Calculations on Mg on B's site next to N on B's site in h-BN in P63/mmc (at the measured lattice, charge 0, C1 symmetry) with RPBE yield a shortest N–N bond length at the defect of 1.327 Å. With RPBE at r2SCAN's lattice, we obtain for a N–Sc defect pair (N_i–Sc_Al) in AlN (q = +1, point group Cs) a d(N–N) at the defect of 1.268 Å. Calculations on an N atom (bonded to N and C, and to Hf of the surface) of intact adsorbed benzotriazole on F-terminated m-HfO2(-111) (18.3 F nm⁻²) (adsorption density 0.76 nm⁻²) with r2SCAN+rVV10 (remark: the surface is metastable, as it has a lower form; a bond of the surface opens) yield an internuclear distance of the nitrogen-nitrogen bond of 1.30 Å, an internuclear distance of the nitrogen-carbon bond of 1.36 Å, a N–Hf(surf) bond length of 2.31 Å and a height above the topmost non-hydrogen atom of the adsorbate-free surface of -0.1 Å. With HSE06 at r2SCAN's lattice, we obtain for a N–Mn defect pair (N_i–Mn_Ga) in GaN (q = -1, point group Cs) a d(N–N) at the defect of 1.405 Å.